* monoclinic HfO₂, C_O, minimum-energy configuration at every charge state: DD-r2SCAN (remark: the supercell may bias an open shell's anisotropy; not checked against measurements) strain derivative of the defect formation energy, dE_f/dε, for biaxial tension in the (001) plane, q = +1, EF at the VBM -91 meV/%, strain derivative of the defect formation energy under uniaxial tension along [100], charge state +1, Fermi level at the VBM -14 meV/%
* beta-Si3N4 [P63/m], B on Si's site next to C on Si's site, in its lowest form at each charge: DD-r2SCAN (remark: the supercell may bias an open shell's anisotropy; not checked against measurements) strain derivative of the formation energy in charge state 0 under tensile biaxial strain in the (001) plane 124 meV/%, dE_f/dε for uniaxial stress ∥ [100] (ε > 0 in tension, q = 0, min. over orientations) -28 meV/%, strain derivative of the defect formation energy for uniaxial stress along [100] (tensile strain positive), charge state 0, maximum over defect orientations 153 meV/%
* alpha-Al₂O₃ [No. 167], Na_Al, minimum-energy configuration at every charge state: HSE (remark: the supercell may bias an open shell's anisotropy; not checked against measurements) strain derivative of the defect formation energy, dE_f/dε, for biaxial tension in the (001) plane, q = -1, EF at the VBM -316 meV/%, strain derivative of the defect formation energy for uniaxial stress along [100] (tensile strain positive), charge state -1, EF at the VBM, minimum over defect orientations -142 meV/%, max. dE_f/dε over orientations (uniaxial stress ∥ [100], tensile ε > 0, q = -1, EF = E_VBM) -89 meV/%
* InGaZnO4 [P2/m], Re on Ga's site, with its cations ordered, in its lowest form at each charge: HSE (remark: the supercell may bias an open shell's anisotropy; not checked against measurements) strain derivative of the defect formation energy, dE_f/dε, for biaxial tension in the (001) plane, q = +2, EF at the VBM 70 meV/%, strain derivative of the defect formation energy under uniaxial tension along [100], charge state +2, Fermi level at the VBM 4 meV/%
* bixbyite In2O3 [Ia-3], Re on In's site, in its lowest form at each charge: HSE (remark: the supercell may bias an open shell's anisotropy; not checked against measurements) minimum dE_f/dε over defect orientations for biaxial tensile strain in the (001) plane, q = +3, EF at the VBM -42 meV/%, max. slope of formation energy vs. (001) biaxial tensile strain across orientational variants of the defect, q = +3, EF = VBM -3 meV/%, strain derivative of the defect formation energy for uniaxial stress along [110] (tensile strain positive), charge state +3, EF at the VBM, minimum over defect orientations -19 meV/%, max. dE_f/dε over orientations (uniaxial stress ∥ [110], tensile ε > 0, q = +3, EF = E_VBM) -1 meV/%
* β-Ga₂O₃, Mg_Ga, minimum-energy configuration at every charge state: HSE (remark: the supercell may bias an open shell's anisotropy; not checked against measurements) strain derivative of the formation energy in charge state 0 under tensile biaxial strain in the (001) plane -61 meV/%, ∂E_form/∂ε for [100] uniaxial loading with free lateral relaxation, tensile strain positive, charge 0 -14 meV/%
* alpha-quartz SiO₂, Nb_Si, minimum-energy configuration at every charge state: DD-r2SCAN (remark: the supercell may bias an open shell's anisotropy; not checked against measurements) strain derivative of the defect formation energy, dE_f/dε, for biaxial tension in the (001) plane, q = -1, EF at the VBM -91 meV/%, strain derivative of the defect formation energy for uniaxial stress along [100] (tensile strain positive), charge state -1, EF at the VBM, minimum over defect orientations -61 meV/%, max. dE_f/dε over orientations (uniaxial stress ∥ [100], tensile ε > 0, q = -1, EF = E_VBM) 6 meV/%
* ordered Hf₀.₅Zr₀.₅O₂ [No. 7], V_Zr, alloy with ordered site occupancies, energetically preferred defect structure taken separately for each charge: HSE (remark: not checked against measurements) strain derivative of the defect formation energy, dE_f/dε, for biaxial tension in the (001) plane, q = -4, EF at the VBM -128 meV/%, strain derivative of the defect formation energy under uniaxial tension along [100], charge state -4, Fermi level at the VBM 42 meV/%